Simulation summary

- wurtzite-structure AlN containing 8.33 at.% calcium and 8.33 at.% hafnium relative to total cations, (0001) growth plane, +2% biaxial strain, one quasi-random Al40Ca4Hf4N48 simulation cell, free of domain walls: PBEsol (remark: the same calculation in r2SCAN+rVV10 missed its lab check) piezoelectric constant d33,f of a clamped film (along its normal) 11.02 pm/V
- polar orthorhombic (Pca21) HfO2 with La on 6.25% of the cation sites and compensating vacancies on 1.56% of the O sites, (001) film, -2% biaxial strain, Hf30La2O63 SQS cell, single domain, axis 1 = long axis, axis 3 ∥ P (fluorite reference): LDA (remark: not checked against measurements) piezoelectric constant d33,f of a clamped film (along its normal) -2.73 pm/V
- polar orthorhombic (Pca21) ZrO2 with Y on 6.25% of the cation sites and compensating vacancies on 1.56% of the O sites, (001) film, +2% biaxial strain, Zr30Y2O63 SQS cell, single domain, axis 1 = long axis, axis 3 ∥ P (fluorite reference): PBEsol (remark: not checked against measurements) piezoelectric constant d33,f of a clamped film (along its normal) -6.10 pm/V
- wurtzite-structure AlN containing 8.33 at.% calcium and 8.33 at.% silicon relative to total cations, (0001) growth plane, 0% biaxial strain, one quasi-random Al40Ca4Si4N48 simulation cell, free of domain walls: PBEsol (remark: the same calculation in r2SCAN+rVV10 missed its lab check) piezoelectric constant d33,f of a clamped film (along its normal) 5.18 pm/V
- w-AlN:In with In at 8.33% of cation sites, (0001) growth plane, -3% biaxial strain, one quasi-random Al44In4N48 simulation cell, free of domain walls: r²SCAN (remark: the same calculation in r2SCAN+rVV10 missed its lab check) piezoelectric constant d33,f of a clamped film (along its normal) 2.05 pm/V
- w-GaN:Sc with Sc at 25% of cation sites, (0001) growth plane, -2% biaxial strain, one quasi-random Ga36Sc12N48 simulation cell, free of domain walls: r2SCAN+rVV10 (remark: this method missed its lab check) piezoelectric constant d33,f of a clamped film (along its normal) 3.09 pm/V
- polar orthorhombic (Pca21) HfO2 with Ce on 12.5% of the cation sites, (111) film, +2% biaxial strain, Hf28Ce4O64 SQS cell, single domain, axis 1 = long axis, axis 3 ∥ P (fluorite reference): LDA (remark: not checked against measurements) piezoelectric constant d33,f of a clamped film (along its normal) -0.52 pm/V
- orthorhombic Pca2_1 Hf0.5Zr0.5O2 with Al and Gd on 6.25% and 6.25% of the cation sites and compensating V_O on 3.12% of the O sites, cell and ions relaxed to zero stress, single Hf14Zr14Al2Gd2O62 SQS cell, single-domain state, 1 along the long axis, 3 along P measured from the fluorite phase: r²SCAN (remark: not checked against measurements; functionals disagree widely) piezoelectric constant d33,f of a clamped film (along c) -5.56 pm/V
- polar orthorhombic (Pca21) ZrO2 with Sc on 6.25% of the cation sites and compensating vacancies on 1.56% of the O sites, (111) film, +1% biaxial strain, Zr30Sc2O63 SQS cell, single domain, axis 1 = long axis, axis 3 ∥ P (fluorite reference): r²SCAN (remark: not checked against measurements) piezoelectric constant d33,f of a clamped film (along its normal) -0.60 pm/V
- polar orthorhombic (Pca21) Hf0.5Zr0.5O2 with Ba on 3.12% of the cation sites and compensating vacancies on 1.56% of the O sites, (001) film, 0% biaxial strain, Zr16Hf15BaO63 SQS cell, single domain, axis 1 = long axis, axis 3 ∥ P (fluorite reference): PBEsol (remark: not checked against measurements) piezoelectric constant d33,f of a clamped film (along its normal) -4.08 pm/V
- polar orthorhombic (Pca21) ZrO2 with Ce on 12.5% of the cation sites, (111) film, -2% biaxial strain, Zr28Ce4O64 SQS cell, single domain, axis 1 = long axis, axis 3 ∥ P (fluorite reference): r²SCAN (remark: not checked against measurements) piezoelectric constant d33,f of a clamped film (along its normal) -5.51 pm/V
- w-AlN:Sc with Sc at 8.33% of cation sites, (0001) growth plane, +1% biaxial strain, one quasi-random Al44Sc4N48 simulation cell, free of domain walls: r2SCAN+rVV10 (remark: not checked against measurements) piezoelectric constant d33,f of a clamped film (along its normal) 6.57 pm/V
- polar orthorhombic (Pca21) Hf0.5Zr0.5O2 with Ti on 18.8% of the cation sites, cell and ions relaxed to zero stress, single Hf13Zr13Ti6O64 SQS cell, single-domain state, 1 along the long axis, 3 along P measured from the fluorite phase: r2SCAN+rVV10 (remark: not checked against measurements) piezoelectric constant d33,f of a clamped film (along c) -8.08 pm/V
- Hf0.5Zr0.5O2 (Pca2₁), (011) film, 0% biaxial strain, Hf16Zr16O64 SQS cell, single domain, axis 1 = long axis, axis 3 ∥ P (fluorite reference): LDA (remark: not checked against measurements) piezoelectric constant d33,f of a clamped film (along its normal) -1.74 pm/V
- polar orthorhombic (Pca21) ZrO2 with Al on 6.25% of the cation sites and compensating vacancies on 1.56% of the O sites, (001) film, +2% biaxial strain, Zr30Al2O63 SQS cell, single domain, axis 1 = long axis, axis 3 ∥ P (fluorite reference): r2SCAN+rVV10 (remark: not checked against measurements; the polar phase is strongly distorted) piezoelectric constant d33,f of a clamped film (along its normal) -4.58 pm/V
- polar orthorhombic (Pca21) HfO2 with Ba on 3.12% of the cation sites and compensating vacancies on 1.56% of the O sites, (111) film, +3% biaxial strain, Hf31BaO63 SQS cell, single domain, axis 1 = long axis, axis 3 ∥ P (fluorite reference): LDA (remark: not checked against measurements; functionals disagree widely) piezoelectric constant d33,f of a clamped film (along its normal) -0.01 pm/V